Calculated properties

## γ-Ba₄Ta₂O₉ [P6₃/m], oxygen-site hydrogen (5-fold site), 1 of 18 replaced
optB86b-vdW results
remark: doubtful: it includes the strain energy of another functional's geometry
substitution energy E_sub: 5.46 eV